DFT results

InN [F-43m] by AM05 (remark: doubtful) → aggregate compressional wave velocity VP 5.287 km s⁻¹, transverse elastic wave velocity in the polycrystal 2.685 km s⁻¹, elastic Debye temperature θD 356.3 K; vs measured: InN (wurtzite, P63mc): Debye temperature 660 K (calorimetric, calorimetry)
SnSiGe2O8 [P-1, no. 2] by PBEsol → aggregate compressional wave velocity VP 8.233 km s⁻¹, transverse elastic wave velocity in the polycrystal 4.670 km s⁻¹, elastic Debye temperature θD 725.7 K
Sn3PbSe4 [Pm-3m, no. 221] by PET-OMat-S (machine-learned potential) → aggregate compressional wave velocity VP 3.440 km s⁻¹, transverse elastic wave velocity in the polycrystal 1.862 km s⁻¹, elastic Debye temperature θD 202.7 K
GaAs by PBE → aggregate compressional wave velocity VP 4.730 km s⁻¹, transverse elastic wave velocity in the polycrystal 2.813 km s⁻¹, elastic Debye temperature θD 322.6 K; vs measured: longitudinal speed of sound 5.15 km/s (acoustic velocity for backward Brillouin scattering), transverse speed of sound 3.35 km/s (300 K), Debye temperature 344 K (0 K)
Li4Zn3CdP4 [P-43m, no. 215] by PBE → aggregate compressional wave velocity VP 5.666 km s⁻¹, transverse elastic wave velocity in the polycrystal 3.481 km s⁻¹, elastic Debye temperature θD 447.8 K
normal spinel Mg2SnO4 [Fd-3m, no. 227] by PBE → aggregate compressional wave velocity VP 6.926 km s⁻¹, transverse elastic wave velocity in the polycrystal 3.743 km s⁻¹, elastic Debye temperature θD 544.6 K; vs measured: longitudinal speed of sound 6.83 km/s (spinel, polycrystal), transverse speed of sound 3.91 km/s (spinel, polycrystal)
Mg2BiSb3O12 [Cmm2, no. 35] by PBEsol → aggregate compressional wave velocity VP 6.557 km s⁻¹, transverse elastic wave velocity in the polycrystal 3.660 km s⁻¹, elastic Debye temperature θD 534.6 K
MoFePtNi [P4mm, no. 99] by PBE → aggregate compressional wave velocity VP 5.384 km s⁻¹, transverse elastic wave velocity in the polycrystal 2.951 km s⁻¹, elastic Debye temperature θD 410.8 K
Sn3Ge5 [P-43m, no. 215] by PBE → aggregate compressional wave velocity VP 4.111 km s⁻¹, transverse elastic wave velocity in the polycrystal 2.415 km s⁻¹, elastic Debye temperature θD 261.1 K
zinc-blende GaP [F-43m] by GFN1-xTB (tight binding) → aggregate compressional wave velocity VP 5.661 km s⁻¹, transverse elastic wave velocity in the polycrystal 3.162 km s⁻¹, elastic Debye temperature θD 370.9 K; vs measured: longitudinal speed of sound 6.32 km/s (298 K), transverse speed of sound 3.75 km/s, Debye temperature 456 K (zincblende)
Al3In3Ga2P2As6 [Pm, no. 6] by PET-OMat-S (machine-learned potential) → aggregate compressional wave velocity VP 4.876 km s⁻¹, transverse elastic wave velocity in the polycrystal 2.772 km s⁻¹, elastic Debye temperature θD 314.0 K
GaAl2AsSb2 [Imm2, no. 44] by PBEsol → aggregate compressional wave velocity VP 4.703 km s⁻¹, transverse elastic wave velocity in the polycrystal 2.657 km s⁻¹, elastic Debye temperature θD 293.6 K
In2Al5AsSb3P3 [Cm, no. 8] by PET-MAD-S 1.6 (machine-learned potential) → aggregate compressional wave velocity VP 5.006 km s⁻¹, transverse elastic wave velocity in the polycrystal 2.808 km s⁻¹, elastic Debye temperature θD 315.2 K
3C-GeC by LDA → aggregate compressional wave velocity VP 8.277 km s⁻¹, transverse elastic wave velocity in the polycrystal 5.117 km s⁻¹, elastic Debye temperature θD 739.7 K
SnGe2Si9 [Cm, no. 8] by r2SCAN → aggregate compressional wave velocity VP 7.120 km s⁻¹, transverse elastic wave velocity in the polycrystal 4.305 km s⁻¹, elastic Debye temperature θD 508.8 K
Ga4Sb3As [P-43m, no. 215] by LDA → aggregate compressional wave velocity VP 4.305 km s⁻¹, transverse elastic wave velocity in the polycrystal 2.466 km s⁻¹, elastic Debye temperature θD 274.1 K